Pt on Si's site next to Sn on Si's site in diamond cubic Si [Fd-3m] (charge +2, atom: Sn with 3 Si at 2.55 to 2.56 Å and 1 Pt at 2.59 Å, part of the defect) was studied in PBEsol ΔSCF on r²SCAN geometries (remark: such values missed their lab check, which had only other elements; one k-point can split like atoms by about 0.3 eV; less sure, as charge may have moved towards the hole), where its Sn 3d XPS chemical shift vs. Sn on the Si site (q = 0) equals 0.67 eV.